1. CsCl-type CaHg in No. 221: r²SCAN density 7.57 g/cm³, decomposition energy (negative if stable) -74 meV per atom, crystal binding energy relative to isolated atoms 1.88 eV atom⁻¹, density of states at the Fermi energy 0.54 per eV per atom
2. Sr(OH)2 in Pnma: r²SCAN density 3.47 g/cm³, decomposition energy (negative if stable) -53 meV per atom, crystal binding energy relative to isolated atoms 4.40 eV atom⁻¹
3. BiScO3 in R3c: r²SCAN density 7.27 g/cm³, decomposition energy (negative if stable) 27 meV per atom, crystal binding energy relative to isolated atoms 5.51 eV atom⁻¹
4. MnOs in P-6m2: r²SCAN density 14.87 g/cm³, decomposition energy (negative if stable) 115 meV per atom, crystal binding energy relative to isolated atoms 5.63 eV atom⁻¹, density of states at the Fermi energy 0.75 per eV per atom
5. tetragonal O4VZn2 in No. 91: r²SCAN+rVV10 density 5.57 g/cm³, decomposition energy (negative if stable) 17 meV per atom, crystal binding energy relative to isolated atoms 4.90 eV atom⁻¹ [observed: O4VZn2 (Fd-3m): density = 5200 kg/m³, or 5.2 g/cm³]
6. 1T-ZrSe2 in P-3m1: r²SCAN+rVV10 density 5.38 g/cm³, decomposition energy (negative if stable) -127 meV per atom, crystal binding energy relative to isolated atoms 5.36 eV atom⁻¹ [observed: density = 5.47 g/cm³, cohesive energy = 5.09 eV per atom (heats of formation)]
7. trirutile Bi2MgO6: r²SCAN density 7.81 g/cm³, decomposition energy (negative if stable) 14 meV per atom, crystal binding energy relative to isolated atoms 3.98 eV atom⁻¹
8. monoclinic CdS3Si in No. 7: r²SCAN density 3.24 g/cm³, decomposition energy (negative if stable) 70 meV per atom, crystal binding energy relative to isolated atoms 3.64 eV atom⁻¹
9. monoclinic Al4BaSe7 in No. 7: r²SCAN density 4.12 g/cm³, decomposition energy (negative if stable) 16 meV per atom, crystal binding energy relative to isolated atoms 4.14 eV atom⁻¹
10. triclinic Br2CoO3Sb2 in No. 2: r²SCAN+U+rVV10 density 5.23 g/cm³, decomposition energy (negative if stable) -29 meV per atom
11. trigonal GeTe2 in No. 164: rev-vdW-DF2 density 6.53 g/cm³, decomposition energy (negative if stable) 82 meV per atom, density of states at the Fermi energy 0.59 per eV per atom
12. monoclinic LaN2 in No. 15: r²SCAN+rVV10 density 6.39 g/cm³, decomposition energy (negative if stable) -51 meV per atom, crystal binding energy relative to isolated atoms 5.74 eV atom⁻¹, density of states at the Fermi energy 0.50 per eV per atom
13. tetragonal AgInTe4Zn2 in No. 121: r²SCAN+rVV10 density 5.85 g/cm³, decomposition energy (negative if stable) 10 meV per atom, crystal binding energy relative to isolated atoms 2.82 eV atom⁻¹
14. B2 MnNi in No. 221: r²SCAN density 7.58 g/cm³, decomposition energy (negative if stable) -66 meV per atom, crystal binding energy relative to isolated atoms 4.22 eV atom⁻¹, density of states at the Fermi energy 0.50 per eV per atom
15. Cu2Zn3O2(AsO4)2 in P-1: r²SCAN+U+rVV10 density 5.42 g/cm³
16. monoclinic CdRhSr in No. 14: r²SCAN density 6.89 g/cm³, decomposition energy (negative if stable) 13 meV per atom, crystal binding energy relative to isolated atoms 3.11 eV atom⁻¹, density of states at the Fermi energy 0.36 per eV per atom
17. orthorhombic AlCuNi in No. 63: r²SCAN density 7.04 g/cm³, decomposition energy (negative if stable) 35 meV per atom, density of states at the Fermi energy 0.26 per eV per atom
18. cubic Laves phase Co2Sc, without spin polarization: r²SCAN density 6.94 g/cm³, crystal binding energy relative to isolated atoms 4.62 eV atom⁻¹, density of states at the Fermi energy 0.97 per eV per atom
19. monoclinic RuTe3V in No. 11: r²SCAN+rVV10 density 7.00 g/cm³, crystal binding energy relative to isolated atoms 4.07 eV atom⁻¹, density of states at the Fermi energy 0.245 per eV per atom
20. triclinic CaP10Si7 in No. 1: r²SCAN density 2.49 g/cm³, decomposition energy (negative if stable) 22 meV per atom, crystal binding energy relative to isolated atoms 4.11 eV atom⁻¹
21. trigonal Au4In3SbSn2 in No. 156: PBEsol density 10.60 g/cm³, decomposition energy (negative if stable) 24 meV per atom, density of states at the Fermi energy 0.37 per eV per atom
22. (C5H9N2)(HF2) in P21/m: r²SCAN+rVV10 density 1.43 g/cm³, decomposition energy (negative if stable) 207 meV per atom, crystal binding energy relative to isolated atoms 4.29 eV atom⁻¹
23. Zr2VMn3 in P63/mmc: r²SCAN density 6.66 g/cm³, decomposition energy (negative if stable) 5 meV per atom, crystal binding energy relative to isolated atoms 4.45 eV atom⁻¹, density of states at the Fermi energy 0.70 per eV per atom
24. triclinic Fe7O18Ti5 in No. 1: r²SCAN+U density 4.83 g/cm³, decomposition energy (negative if stable) 11 meV per atom